First-principles data

According to HSE06 ΔSCF on r2SCAN+rVV10 geometries, a C atom (bonded to 2 F and C, and to Si of the surface; one of 2 alike) of intact adsorbed hexafluorobutadiene on bare Si(100), with buckled dimers (p(2×2)) (coverage 0.85 per nm²) (remark: not checked against measurements) has a core-level C 1s binding-energy shift (relative to C bonded to 2 F and C in gaseous C4F6) of -3.09 eV. At the rev-vdW-DF2 level, the reaction AlH(CH3O)* → Al(CH3O)* + H* on Al-terminated Al3Ta(110) (remark: the saddle is mainly another motion than the bond's breaking) shows a Al-H distance in the transition state (breaking bond) of 3.21 Å, a magnitude of the transition state's imaginary frequency (rigid slab) of 184 cm-1, a net Bader charge on the adsorbate in the transition state of -1.12 e and a zero-point correction to the forward barrier of -0.03 eV. According to DFT-LDA, polar orthorhombic (Pca21) ZrO₂ with Nd on 6.25% of the cation sites and compensating vacancies on 1.56% of the O sites (fully relaxed Zr₃₀Nd₂O₆₃ supercell, one special quasi-random structure) has a mean static permittivity (at fixed strain) of 25.5, a static permittivity along the long axis a (at fixed strain) of 21.5, a static permittivity along b (at fixed strain) of 26.9 and a static permittivity along the polar axis c (at fixed strain) of 28.1. According to rev-vdW-DF2, the surface step TiBr(ads) → Ti(ads) + Br(ads) on C54-phase TiSi₂(111) with Si termination (remark: this method puts whole depositions too far uphill) has a reaction energy (each species adsorbed separately) of 1.04 eV. According to rev-vdW-DF2, the band of the bend of OH bonded to two Al (the higher in wavenumber of 2 such; 4 modes per cell) at the reacting site before the step O-H* + Hf(OMe)4 → O-Hf(OMe)3* + MeOH on hydroxyl-terminated α-Al₂O₃(0001) (15.3 μ-OH/nm²) (1.4 nm² surface cell) (remark: such values missed their lab check in r2SCAN+rVV10) has a harmonic wavenumber (intensity-weighted mean) of 926 cm-1. At the HSE06 on r2SCAN geometries level, a Ga atom (bonded to 4 O; 3.25 Å from the defect) at an O vacancy holding one H (charge -1; as H on metal; the missing O was bonded to 2 In and 1 Ga; nearest metals Ga at 1.7 Å, In at 1.9 Å, Ga at 3.3 Å, Zn at 3.6 Å and In at 3.7 Å) in low-density non-crystalline InGaZnO₄ (mass density 4.75 g/cm³) (remark: such values missed their lab check; a learned potential made the glass; it may ionize in a larger cell; metals trap two of the electrons, and in HSE06 such forms are almost never as stable as charge +1; the sign means little, as η is near 1) shows a quadrupole coupling C_Q of ⁷¹Ga of 12.7 MHz. According to RPBE, cubic C [#227] (tensile loading in the [211] direction, uniaxial stress state) (remark: not checked against measurements) has an engineering tensile strain at the peak stress of 13.8 %. At the r2SCAN+rVV10 level, polar orthorhombic (Pca21) ZrO₂ with Ca on 3.12% of the cation sites and compensating vacancies on 1.56% of the O sites (film orientation (001), biaxial strain 0%, one Zr₃₁CaO₆₃ SQS, switching path: uniform, polar ↔ spacer layer swap) (remark: this method missed its lab check; real films switch at far lower fields) shows an intrinsic coercive field from the path's steepest slope (forward) of 8.0 MV/cm and an intrinsic coercive field from the path's steepest slope (backward) of 7.1 MV/cm. At the detailed balance with unit sticking on optB88-vdW//rev-vdW-DF2 level, SiH₂I₂ adspecies on the Si termination of CoSi₂(111) (remark: the same calculation in rev-vdW-DF2 missed its lab check on binding energies) shows a log10 of the desorption rate constant in s⁻¹ (200 °C) of 10.7, a log10 of the desorption rate constant in s⁻¹ (300 °C) of 11.7 and a log10 of the desorption rate constant in s⁻¹ (400 °C) of 12.3. At the HSE06-D3(BJ)//r2SCAN+rVV10 level, the reaction SiH2Cl2(g) → SiH2Cl* + Cl* (dissociative adsorption; the two halves go to facing atoms of two dimer rows) at whichever two nearby dimer atoms give the lowest path (bare Ge and bare Ge) on adsorbate-free Ge(001)-(2×1) strained biaxially by +1.5% in the surface plane (2.64 nm² supercell) (remark: not checked against measurements) shows an adsorption energy before reaction (negative if bound) of -0.72 eV, a reaction energy (from the separated reactants to the product) of -1.32 eV and a reaction energy (from the separated reactants to the product, at the best site found) of -1.71 eV. At the rev-vdW-DF2 level, transfer of the cyclo-CH₂CHCHCHCHCH ligand from the Ru adatom of Ru(cyclo-CH₂CHCHCHCHCH)* to the Ru(101̄5) surface (remark: DFT didn't follow the whole path) shows a Ru-C distance in the transition state (breaking bond) of 3.00 Å, a magnitude of the transition state's imaginary frequency (rigid slab) of 21 cm-1, a net Bader charge on the adsorbate in the transition state of -0.54 e and a zero-point correction to the forward barrier of -0.08 eV. According to scalar-relativistic r2SCAN, the isolated neutral Y–Cd diatomic system (lowest state identified, spin-unrestricted SCF) has a net number of unpaired spins (0.3 Å apart) of 1, a net number of unpaired spins (0.35 Å apart) of 3, a net number of unpaired spins (0.4 Å apart) of 3, a net number of unpaired spins (0.45 Å apart) of 3, a net number of unpaired spins (0.5 Å apart) of 3 and a net number of unpaired spins (0.6 Å apart) of 5. According to GGA-PBEsol, polar orthorhombic ZrO₂ (space group Pca2_1) with 6.25% of the cations replaced by Y and 6.25% by Ta (stress-free, one Zr₂₈Y₂Ta₂O₆₄ SQS, homogeneous ferroelectric reversal, oxygen shifting across the cation planes via the Pbcm phase) (remark: not checked against measurements) has a switching barrier of 131.6 meV per formula unit, an energy of the reversed state relative to the start, with the dopants left in place of -0.3 meV per formula unit and a spontaneous polarization (half the charge switched along c) of 66.6 μC/cm². At the harmonic transition-state theory on r2SCAN+rVV10//rev-vdW-DF2 level, the dissociation of adsorbed CF₄ into adsorbed CF₃ and F on Cu(111) (remark: the same calculation in rev-vdW-DF2 missed its lab check on barriers) shows a log10 of the forward rate constant in s⁻¹ (200 °C) of -4.5, a log10 of the forward rate constant in s⁻¹ (300 °C) of -1.3, a log10 of the forward rate constant in s⁻¹ (400 °C) of 1.0, a log10 of the backward rate constant in s⁻¹ (300 °C, per site at unit coverages) of -2.0 and a log10 of the reaction probability per collision from the gas (300 °C) of -14.3. According to r2SCAN-D4//ωB97X-D3(BJ), the gas-phase dissociative ionization e⁻ + SbH2(OMe) → SbH2⁺ + OCH3 + 2 e⁻ (remark: not checked against measurements) has a thermochemical threshold energy at 0 K of 11.38 eV. At the harmonic transition-state theory on RPBE//rev-vdW-DF2 level, the surface reaction Mo(PF₃)₆_ads → Mo(PF₃)₅_ads + PF₃_ads over Mo(110) (remark: only an estimate, as no saddle converged; a reactant or product has no intact minimum; further bonds break past the saddle; the reactant is unbound in this method, so this means little) shows a log10 of the forward rate constant in s⁻¹ (200 °C) of -10.5, a log10 of the forward rate constant in s⁻¹ (300 °C) of -6.5 and a log10 of the forward rate constant in s⁻¹ (400 °C) of -3.7. According to r²SCAN, a Zn atom (bonded to 4 O at 1.94 to 2.03 Å) in In-Ga-Zn oxide (amorphous, 3:2:1 metal atomic ratio) (quenched sample no. 1, free of defects) (remark: such values missed their lab check; a learned potential made the glass) has a quadrupole coupling C_Q of ⁶⁷Zn of 17.6 MHz and a field-gradient asymmetry η of 0.54. At the DD-PBE0 on HSE06 geometries level, Ge on N's site in β-Si3N4 [P63/m] (charge 0, spin 1/2, on the N site with 3 Si at a mean 1.73 Å, about C3h symmetry, nucleus: Si with 4 N at 1.71 to 1.74 Å, 3.98 Å from the atom with the most spin, mean of 6 alike) (remark: this charge is never the stable one; the isotropic part lacks core polarization) shows an isotropic ²⁹Si hyperfine coupling a of -2.37 MHz and an axial ²⁹Si hyperfine coupling b (A∥ = a + 2b) of -0.21 MHz. According to ωB97M-V//ωB97X-D3(BJ), the gas-phase dissociative electron attachment e⁻ + GaMe2(Me-amd) → GaMe(Me-amd) + CH3⁻ (Me-amd: N,N'-dimethylacetamidinato) (remark: not checked against measurements) has a thermochemical threshold energy at 0 K of 3.28 eV. According to DD-PBE0 on HSE06 geometries, the V_As-V_Ga complex in ZB GaAs (spin-1/2 center with charge -1, near-Cs symmetry) (remark: this charge is never the stable one) has a net spin on all the As atoms of 0.29 electrons and a net spin on all the Ga atoms of 0.71 electrons. At the r²SCAN level, interstitial O in amorphous In2O3 (at a site where it rests at charge 0 as a peroxide ion, with O bonded to In at 2.21 Å, In at 2.45 Å, In at 2.57 Å, and O bonded to In at 2.18 Å, In at 2.23 Å) (remark: a learned potential made the glass; not checked against measurements, and a related check on crystals missed; a single hole may be bound too weakly; one site in one model; a lower form of another sort isn't counted) shows a transition level below conduction band (0/-1) of -0.01 eV, a transition level below conduction band (-1/-2) of 0.78 eV, a transition level above valence band (0/-1) of 1.07 eV and a transition level above valence band (-1/-2) of 0.28 eV. According to r2SCAN-D4/SMD//B3LYP-D4 with 12 explicit outer waters, the conversion of aqueous [Cu(H₂O)₄]⁺ and H₂NSO₃⁻ into dissolved [Cu(H₂NSO₃)(H₂O)₃] plus H₂O (ligand, in any protonation state: sulfamate) (remark: the same calculation in ωB97M-V/SMD missed its lab check; the method's mean absolute error on like measurements is 1.9 log units) has a log10 of the binding constant at 25 °C of 4.1. According to r2SCAN+rVV10, antipolar Pbca Hf₀.₅Zr₀.₅O₂ co-doped with 6.25% Gd and 6.25% Ga on the cation sublattice and charge-compensated by 3.12% vacancies on the O sublattice (fully relaxed Hf₁₄Zr₁₄Gd₂Ga₂O₆₂ supercell, one special quasi-random structure) has an effective coordination number of Ga of 5.2, a mean bond length of Ga of 1.986 Å, an effective coordination number of O of 3.3 and a mean bond length of O of 2.127 Å. At the r²SCAN level, zb-GaN:Si with Si on 12.5% of cation sites and compensating cation vacancies on 4.17% (fully relaxed Ga₄₀Si₆N₄₈ supercell, one special quasi-random structure) (remark: not checked against measurements) shows an energy relative to the wurtzite phase of 14.5 meV per formula unit. According to a collision-limit estimate on ωB97M-V//PBE0-D3(BJ), the gas-phase reaction Te(SiH3)2 → Te(SiH3) + SiH3 (remark: not checked against measurements; spin-orbit coupling is treated only roughly) has a log10 of an upper bound on the high-pressure rate constant in s⁻¹ (200 °C) of -11.1, a log10 of an upper bound on the high-pressure rate constant in s⁻¹ (300 °C) of -6.0 and a log10 of an upper bound on the high-pressure rate constant in s⁻¹ (400 °C) of -2.4. At the r2SCAN+rVV10 level, C on As's site in As2Se3 [C2/m] (on the 4i site with 3 Se neighbours at a mean 2.47 Å) shows a distance from the C atom to its nearest neighbour, Se (charge +1) of 1.86 Å, a displacement of the C atom from the lattice site (charge +1) of 0.88 Å, a distance from the C atom to its nearest neighbour, Se (charge -1) of 1.84 Å and a displacement of the C atom from the lattice site (charge -1) of 1.29 Å. According to r2SCAN+rVV10//rev-vdW-DF2, the Ni(111) surface reaction CpH_ads → Cp_ads + H_ads (remark: not checked against measurements) has a reaction energy (each species adsorbed separately) of -0.73 eV. According to RPBE//r2SCAN+rVV10, the reaction Si2H6(g) → SiH3* + SiH3* (dissociative adsorption; SiH3 goes to the Si atom and SiH3 to the Ge atom) at the two atoms of one dimer (bare Si and bare Ge) on otherwise hydrogen-covered silicon (001)-(2×1) surface (2.36 nm² supercell) (remark: r2SCAN+rVV10 missed its lab check on barriers) has an activation barrier (from the adsorbed state) of 0.82 eV, a transition-state energy (relative to the separated reactants) of 1.07 eV, a reverse barrier of 2.61 eV and an overall barrier (largest rise from any state to a later one) of 1.07 eV. At the GGA-PBEsol level, polar orthorhombic Hf₀.₅Zr₀.₅O₂ (space group Pca2_1) with 6.25% of the cations replaced by Gd and 6.25% by Ta (stress-free, one Hf₁₄Zr₁₄Gd₂Ta₂O₆₄ SQS, homogeneous ferroelectric reversal, oxygen shifting across the cation planes via the Pbcm phase) (remark: not checked against measurements) shows a switching barrier of 143.4 meV per formula unit, an energy of the reversed state relative to the start, with the dopants left in place of 0.3 meV per formula unit and a spontaneous polarization (half the charge switched along c) of 66.9 μC/cm². At the RPBE level, Si_Ru-V_Ru pair in cubic RuSi [#221] (remark: the same calculation in r2SCAN missed its lab check on diffusion in compounds; may depend on the cell's size) shows an effective formation energy (stoichiometric crystal at 300 °C) of 3.08 eV. At the optB88-vdW//rev-vdW-DF2 level, CH₃NC(CH₃)NC* → CH₃CNCH₃* + CN* on Al/Rh-terminated RhAl(110) (remark: the same calculation in rev-vdW-DF2 missed its lab check) shows an activation barrier from the adsorbed reactant of 0.82 eV. At the B2GP-PLYP-D3(BJ)//ωB97X-D3(BJ) level, the gas-phase dissociative electron attachment e⁻ + HfCl(NMe2)2 → HfCl(NMe2)⁻ + NMe2 (remark: not checked against measurements) shows a thermochemical threshold energy at 0 K of 3.38 eV.